Relaxed structures from a DFT study of interstitial H at the In core of the 90° Shockley partial in InP (F-43m)

They can include metastable forms and reference structures, such as a clean host or a free molecule. Learned potentials proposed many of the starting structures, and made any amorphous part.

The defect in the dipole's cell (HIn288P288, charge +3), relaxed in r2SCAN:
577
Lattice="20.4103 -20.5032 0.021 22.9027 20.5032 -0.0398 0 0 16.707" pbc="T T T"
In 23.595 -16.65 0.021
P 23.503 -14.095 0.009
In 25.875 -13.183 0.012
P 11.414 -10.679 0.023
P 28.301 -7.253 0
In 8.944 -6.397 0.02
In 30.702 -6.422 0.02
P 30.782 -3.859 0.006
P 37.695 -3.926 -0.002
P 8.849 -3.832 0.023
In 3.956 -2.991 0.014
In 1.102 0.427 0.006
P 36.878 2.932 -0.007
P 15.016 3.109 -0.007
In 10.277 3.94 -0.009
In 17.394 3.917 -0.006
P 24.598 6.421 -0.01
P 31.879 6.355 0.038
P 17.445 6.452 0.003
In 34.304 7.238 -0.007
In 12.655 7.282 -0.016
In 19.841 7.292 -0.008
In 27.02 7.263 -0.003
P 12.648 9.812 -0.013
P 19.842 9.838 0.001
P 27.05 9.824 -0.007
In 15.045 10.643 0.032
In 22.239 10.696 -0.011
In 29.469 10.672 0.008
P 29.435 13.238 -0.013
P 22.182 13.251 -0.016
In 17.394 14.032 -0.005
In 24.585 14.1 -0.021
In 19.641 17.494 -0.032
P 3.535 -0.449 0.081
In 8.161 0.464 0.067
In 31.865 3.776 0.11
P 15.007 13.185 0.087
In 14.552 0.601 0.187
In 33.186 -3.084 0.287
P 33.935 -0.615 0.901
In 12.074 0.603 1.498
P 36.007 -0.629 1.741
P 12.759 -3.737 1.945
In 12.671 -6.327 2.037
In 15.285 -2.948 2.041
P 30.046 -0.496 2.001
P 22.964 -0.433 2.032
In 25.404 0.449 1.977
In 40.855 0.446 2.044
P 11.433 3.041 2.041
In 13.788 3.969 2.04
In 9.049 7.312 2.039
P 17.624 -17.511 2.092
In 20.03 -16.65 2.101
P 19.909 -14.097 2.095
P 27.077 -14.05 2.077
In 15.026 -13.279 2.099
In 22.309 -13.238 2.097
P 15.035 -10.697 2.095
P 22.282 -10.683 2.088
P 29.444 -10.659 2.08
In 31.855 -9.879 2.088
In 10.212 -9.782 2.116
In 17.462 -9.84 2.09
In 24.677 -9.812 2.092
P 17.52 -7.271 2.086
P 24.717 -7.26 2.083
P 31.843 -7.348 2.091
P 10.231 -7.19 2.103
In 19.947 -6.418 2.083
In 27.116 -6.413 2.083
P 20.104 -3.855 2.078
P 27.224 -3.857 2.07
P 5.223 -3.823 2.109
In 36.515 -3.14 2.101
In 22.53 -2.972 2.069
In 29.622 -3.035 2.09
In 7.639 -2.932 2.145
P 15.932 -0.459 2.065
In 4.777 0.436 2.145
In 18.302 0.432 2.071
P 4.384 2.977 2.077
P 18.52 2.984 2.072
P 25.709 2.995 2.057
In 35.542 3.713 2.079
In 28.166 3.825 2.069
In 6.731 3.913 2.057
In 20.917 3.863 2.074
P 35.505 6.311 2.069
P 21.009 6.415 2.08
P 28.241 6.391 2.08
P 13.845 6.492 2.082
In 30.675 7.231 2.131
In 16.253 7.282 2.088
In 23.412 7.285 2.08
P 16.248 9.819 2.113
P 23.437 9.842 2.08
P 30.703 9.814 2.095
In 18.641 10.672 2.09
In 25.848 10.695 2.08
P 18.587 13.22 2.092
P 25.811 13.257 2.071
In 20.973 14.088 2.075
In 28.224 14.116 2.078
P 20.841 16.643 2.058
In 23.226 17.509 2.052
P 22.857 20.057 2.058
In 34.226 -6.53 2.222
P 33.031 2.882 2.248
P 7.241 -0.385 2.264
P 34.166 -3.996 2.409
In 32.351 0.414 2.648
P 12.354 -0.434 3.869
In 28.829 0.429 4.035
In 37.084 0.425 3.99
In 11.634 -2.904 4.092
P 26.441 -0.436 4.125
P 39.566 -0.44 4.055
In 14.742 0.425 4.108
In 21.84 0.441 4.15
P 14.941 2.982 4.1
P 36.848 2.967 4.149
In 39.286 3.834 4.132
In 17.333 3.852 4.141
In 10.245 3.981 4.108
P 10.252 6.508 4.122
P 24.443 16.648 4.144
In 19.639 17.525 4.133
P 21.23 -17.522 4.187
In 23.621 -16.656 4.192
P 16.273 -14.11 4.181
P 23.504 -14.105 4.184
In 18.691 -13.252 4.18
In 25.889 -13.237 4.18
P 11.418 -10.689 4.195
P 18.674 -10.691 4.176
P 25.85 -10.691 4.177
In 28.242 -9.855 4.172
In 13.831 -9.788 4.174
In 21.086 -9.834 4.176
P 21.138 -7.275 4.17
P 28.246 -7.319 4.173
P 13.861 -7.197 4.155
In 30.659 -6.584 4.186
In 16.314 -6.397 4.168
In 23.543 -6.402 4.169
In 9.027 -6.26 4.19
P 30.639 -4.064 4.163
P 37.705 -3.902 4.203
P 16.441 -3.828 4.163
P 23.685 -3.845 4.16
P 9.069 -3.644 4.195
In 3.94 -2.995 4.187
In 18.912 -2.993 4.162
In 26.092 -2.982 4.157
P 19.416 -0.462 4.168
P 3.571 -0.446 4.203
In 1.151 0.433 4.164
P 29.355 2.947 4.181
P 22.089 2.992 4.159
P 7.877 3.1 4.152
In 24.512 3.862 4.15
P 31.876 6.347 4.243
P 17.415 6.401 4.172
P 24.615 6.422 4.162
In 34.307 7.224 4.163
In 12.648 7.318 4.159
In 19.814 7.262 4.164
In 27.036 7.28 4.164
P 12.641 9.846 4.172
P 19.83 9.812 4.173
P 27.078 9.848 4.164
In 15.053 10.629 4.207
In 22.227 10.682 4.168
In 29.5 10.722 4.174
P 22.177 13.237 4.163
P 29.508 13.307 4.158
In 17.396 14.048 4.186
In 24.578 14.092 4.157
In 31.85 3.768 4.332
P 15.027 13.162 4.263
In 8.346 0.586 4.394
In 32.926 -3.121 4.488
P 32.251 -0.634 5.126
In 10.873 0.655 5.603
P 30.172 -0.63 5.946
P 36.124 -0.503 6.136
In 40.815 0.431 6.145
In 13.793 3.91 6.141
P 20.106 -3.855 6.247
In 29.582 -3.123 6.237
P 15.79 -0.472 6.241
In 18.257 0.433 6.23
In 25.361 0.462 6.245
P 18.48 2.983 6.243
P 11.422 3.082 6.174
In 20.902 3.853 6.243
In 28.13 3.855 6.242
P 13.837 6.443 6.231
In 9.055 7.305 6.221
In 23.407 7.272 6.249
P 25.805 13.241 6.243
In 20.973 14.094 6.247
In 28.218 14.094 6.239
P 20.835 16.651 6.225
In 23.221 17.518 6.227
P 22.849 20.067 6.19
P 17.6 -17.521 6.263
In 20.014 -16.662 6.269
P 19.899 -14.106 6.271
P 27.082 -14.057 6.28
In 15.068 -13.233 6.27
In 22.302 -13.249 6.27
P 15.051 -10.663 6.258
P 22.274 -10.692 6.267
P 29.447 -10.663 6.262
In 31.852 -9.863 6.288
In 10.213 -9.785 6.281
In 17.477 -9.827 6.263
In 24.67 -9.825 6.261
P 17.528 -7.263 6.251
P 24.705 -7.273 6.26
P 31.844 -7.329 6.298
P 10.229 -7.191 6.276
In 19.954 -6.415 6.257
In 27.106 -6.444 6.264
In 12.665 -6.328 6.264
P 5.211 -3.85 6.263
P 27.188 -3.893 6.257
P 12.733 -3.73 6.275
In 7.62 -2.952 6.259
In 15.247 -3.013 6.278
In 22.534 -2.977 6.251
In 36.507 -3.049 6.274
P 22.948 -0.437 6.259
In 4.667 0.434 6.32
P 4.39 2.984 6.266
P 25.687 3.005 6.251
In 35.636 3.838 6.279
In 6.747 3.905 6.257
P 20.997 6.406 6.253
P 28.229 6.414 6.261
P 35.554 6.398 6.254
In 16.237 7.268 6.252
In 30.661 7.259 6.307
P 16.242 9.806 6.293
P 23.432 9.829 6.254
P 30.698 9.835 6.27
In 18.639 10.655 6.261
In 25.845 10.68 6.251
P 18.593 13.202 6.264
In 34.236 -6.523 6.366
P 7.061 -0.445 6.358
P 33.217 2.937 6.431
P 34.19 -3.982 6.484
In 33.844 0.462 6.821
P 10.849 -0.366 8.114
In 29.131 0.436 8.188
In 37.362 0.4 8.168
In 10.265 3.957 8.247
In 25.882 -13.191 8.348
In 28.271 -9.809 8.349
P 13.889 -7.241 8.331
In 16.334 -6.428 8.347
In 23.546 -6.4 8.349
P 16.484 -3.861 8.341
P 23.694 -3.839 8.342
In 18.938 -3.003 8.34
In 26.102 -2.958 8.339
In 11.302 -2.923 8.292
P 19.349 -0.46 8.338
P 39.75 -0.456 8.28
P 26.641 -0.432 8.257
In 1.094 0.427 8.348
In 21.771 0.442 8.33
In 15.099 0.684 8.318
P 36.877 2.932 8.346
P 7.941 2.998 8.332
P 22.065 2.989 8.336
P 29.389 2.976 8.309
P 14.915 3.152 8.315
In 39.289 3.847 8.325
In 17.376 3.908 8.331
In 24.491 3.869 8.336
P 17.418 6.44 8.349
P 24.596 6.422 8.344
P 10.252 6.479 8.31
In 34.304 7.239 8.346
In 12.656 7.272 8.319
In 19.827 7.278 8.343
P 12.65 9.802 8.339
P 27.054 9.828 8.346
In 22.232 10.688 8.342
P 22.179 13.245 8.337
P 29.448 13.251 8.338
In 17.393 14.029 8.347
In 24.583 14.095 8.33
P 24.455 16.653 8.314
In 19.639 17.492 8.321
P 21.218 -17.522 8.358
In 23.606 -16.65 8.361
P 16.277 -14.097 8.362
P 23.506 -14.096 8.359
In 18.695 -13.243 8.361
P 11.413 -10.677 8.376
P 18.672 -10.681 8.357
P 25.87 -10.648 8.351
In 13.839 -9.819 8.354
In 21.086 -9.828 8.354
P 21.137 -7.267 8.35
P 28.302 -7.26 8.353
In 8.96 -6.376 8.365
In 30.701 -6.424 8.374
P 30.782 -3.861 8.359
P 37.693 -3.929 8.351
P 8.88 -3.8 8.363
In 3.96 -2.997 8.356
P 3.523 -0.457 8.398
In 8.311 0.451 8.367
P 31.88 6.355 8.391
In 27.02 7.266 8.351
P 19.833 9.825 8.354
In 15.045 10.639 8.382
In 29.473 10.681 8.36
P 15.006 13.181 8.44
In 31.866 3.776 8.465
In 33.185 -3.085 8.64
P 33.935 -0.616 9.254
P 36.007 -0.631 10.095
P 12.728 -3.756 10.315
In 25.389 0.447 10.339
In 11.529 0.653 10.291
P 17.624 -17.511 10.443
In 20.03 -16.649 10.448
P 19.909 -14.097 10.447
P 27.075 -14.049 10.426
In 22.31 -13.239 10.445
P 15.034 -10.696 10.447
P 22.283 -10.685 10.44
P 29.446 -10.669 10.435
In 31.856 -9.887 10.44
In 17.461 -9.839 10.448
In 24.678 -9.816 10.44
P 31.844 -7.355 10.444
P 17.518 -7.267 10.45
P 24.719 -7.264 10.435
In 12.661 -6.353 10.394
In 19.946 -6.417 10.44
In 27.118 -6.417 10.435
P 20.1 -3.853 10.439
P 27.226 -3.862 10.424
In 15.24 -3.011 10.395
In 22.528 -2.975 10.426
In 29.623 -3.037 10.444
P 15.763 -0.461 10.431
P 30.051 -0.498 10.355
P 22.941 -0.433 10.405
In 4.744 0.431 10.444
In 18.238 0.433 10.432
In 40.849 0.445 10.393
P 4.388 2.977 10.426
P 18.475 2.982 10.423
P 25.703 2.992 10.41
P 11.383 3.14 10.4
In 35.543 3.713 10.432
In 28.162 3.822 10.422
In 6.731 3.92 10.379
In 20.895 3.856 10.423
P 35.505 6.311 10.422
P 20.993 6.408 10.434
P 28.237 6.389 10.433
P 13.827 6.468 10.431
In 9.05 7.302 10.394
In 16.241 7.27 10.448
In 23.402 7.279 10.433
P 23.431 9.836 10.433
P 30.699 9.812 10.449
In 18.634 10.663 10.444
In 25.843 10.691 10.433
P 18.583 13.212 10.445
P 25.808 13.254 10.423
In 20.969 14.083 10.428
In 28.222 14.11 10.428
P 20.838 16.638 10.41
In 23.223 17.506 10.401
P 22.848 20.053 10.399
In 15.026 -13.278 10.452
In 10.208 -9.788 10.469
P 10.22 -7.194 10.456
P 5.22 -3.827 10.46
In 36.515 -3.142 10.454
In 7.639 -2.959 10.482
P 7.228 -0.403 10.512
In 13.796 3.947 10.466
In 30.673 7.229 10.484
P 16.239 9.807 10.466
In 34.225 -6.534 10.574
P 33.032 2.882 10.602
P 34.166 -3.999 10.762
In 32.354 0.414 11.002
In 37.085 0.424 12.344
P 12.357 -0.501 12.374
P 39.568 -0.441 12.41
In 28.83 0.428 12.386
P 21.226 -17.523 12.535
In 23.614 -16.653 12.539
P 16.274 -14.11 12.534
P 23.5 -14.105 12.534
In 18.692 -13.253 12.533
In 25.883 -13.234 12.53
P 11.417 -10.69 12.548
P 18.675 -10.693 12.53
P 25.85 -10.69 12.528
In 28.243 -9.858 12.525
In 13.832 -9.793 12.529
In 21.087 -9.836 12.528
P 21.14 -7.277 12.522
P 28.247 -7.322 12.526
P 13.861 -7.201 12.512
In 30.66 -6.586 12.538
In 16.309 -6.383 12.528
In 23.545 -6.406 12.521
P 30.641 -4.066 12.516
P 23.687 -3.85 12.512
P 16.422 -3.803 12.526
In 3.935 -2.997 12.539
In 11.593 -3.003 12.481
In 18.9 -2.986 12.517
In 26.093 -2.986 12.509
P 3.559 -0.447 12.523
P 26.444 -0.441 12.474
In 1.138 0.431 12.503
In 21.767 0.438 12.503
P 29.354 2.946 12.532
P 14.937 3.007 12.512
P 22.07 2.986 12.506
P 36.849 2.966 12.502
P 7.849 3.169 12.531
In 39.287 3.833 12.484
In 17.346 3.862 12.526
In 24.498 3.855 12.499
In 10.239 3.985 12.531
P 17.407 6.406 12.533
P 24.607 6.416 12.513
P 10.242 6.505 12.496
In 34.307 7.223 12.517
In 12.647 7.305 12.525
In 19.812 7.262 12.524
In 27.03 7.273 12.517
P 12.639 9.834 12.525
P 19.827 9.812 12.528
P 27.072 9.843 12.516
In 22.225 10.68 12.522
In 29.494 10.713 12.529
P 22.174 13.236 12.515
P 29.495 13.299 12.514
In 17.394 14.045 12.539
In 24.575 14.09 12.509
P 24.439 16.646 12.495
In 19.639 17.523 12.486
In 9.014 -6.287 12.552
P 37.704 -3.905 12.556
P 9.035 -3.662 12.555
P 19.307 -0.441 12.551
In 14.742 0.472 12.567
P 31.875 6.346 12.595
In 15.05 10.622 12.563
P 15.025 13.156 12.616
In 7.941 0.665 12.693
In 31.85 3.767 12.685
In 32.927 -3.122 12.841
H 9.705 0.458 13.126
P 32.253 -0.635 13.479
P 30.173 -0.631 14.297
In 11.193 0.617 14.326
P 36.126 -0.503 14.49
In 40.821 0.43 14.499
P 22.859 20.07 14.547
P 17.6 -17.522 14.615
In 20.013 -16.664 14.621
P 19.899 -14.108 14.624
P 27.069 -14.034 14.64
In 15.07 -13.235 14.623
In 22.301 -13.25 14.625
P 15.052 -10.666 14.613
P 22.275 -10.694 14.619
P 29.446 -10.66 14.619
In 31.852 -9.864 14.641
In 10.212 -9.792 14.636
In 17.477 -9.824 14.614
In 24.669 -9.825 14.615
P 17.528 -7.259 14.601
P 24.706 -7.274 14.613
P 31.844 -7.329 14.65
P 10.226 -7.198 14.636
In 19.954 -6.413 14.606
In 27.106 -6.444 14.616
In 12.668 -6.345 14.627
P 5.195 -3.853 14.62
P 20.103 -3.854 14.594
P 27.19 -3.893 14.609
P 12.743 -3.746 14.644
In 29.583 -3.123 14.589
In 7.606 -2.967 14.629
In 22.53 -2.979 14.599
In 36.508 -3.049 14.628
In 15.25 -2.935 14.645
P 22.933 -0.438 14.586
In 25.35 0.461 14.583
P 4.365 2.986 14.621
P 18.49 2.977 14.609
P 25.682 3.003 14.597
P 11.437 3.105 14.58
In 20.902 3.849 14.599
In 35.638 3.837 14.632
In 13.847 3.917 14.62
In 28.126 3.852 14.592
P 13.836 6.449 14.599
P 20.999 6.404 14.608
P 28.227 6.411 14.613
P 35.555 6.398 14.607
In 9.05 7.309 14.599
In 16.241 7.269 14.629
In 23.406 7.27 14.602
P 16.242 9.808 14.65
P 23.431 9.827 14.607
P 30.695 9.83 14.624
In 18.639 10.658 14.618
In 25.843 10.677 14.605
P 18.594 13.204 14.618
P 25.798 13.239 14.596
In 20.973 14.095 14.601
In 28.21 14.09 14.598
P 20.835 16.653 14.578
In 23.222 17.519 14.581
In 34.237 -6.523 14.719
P 6.981 -0.456 14.721
In 4.59 0.431 14.668
In 18.126 0.437 14.654
In 6.707 3.937 14.661
In 30.66 7.255 14.659
P 34.191 -3.982 14.837
P 15.655 -0.388 14.754
P 33.217 2.937 14.783
In 33.846 0.462 15.174
P 10.533 -0.485 16.487
In 29.13 0.436 16.537
In 37.365 0.401 16.523
In 11.275 -2.976 16.638
P 39.755 -0.454 16.636
P 26.639 -0.43 16.596
P 21.21 -17.524 16.715
P 16.278 -14.098 16.716
In 18.696 -13.244 16.715
P 18.673 -10.682 16.707
P 25.868 -10.641 16.708
In 13.84 -9.821 16.709
In 21.086 -9.828 16.707
In 28.268 -9.801 16.704
P 21.137 -7.267 16.7
P 13.895 -7.246 16.689
In 16.335 -6.414 16.695
In 23.545 -6.399 16.701
P 16.486 -3.854 16.684
P 23.693 -3.838 16.69
In 18.935 -2.997 16.69
In 26.101 -2.957 16.689
P 19.375 -0.462 16.67
In 21.78 0.444 16.665
P 7.927 3.017 16.695
P 22.077 2.99 16.688
P 29.387 2.977 16.66
In 39.291 3.846 16.68
In 24.497 3.868 16.688
P 10.254 6.471 16.67
P 24.453 16.657 16.669
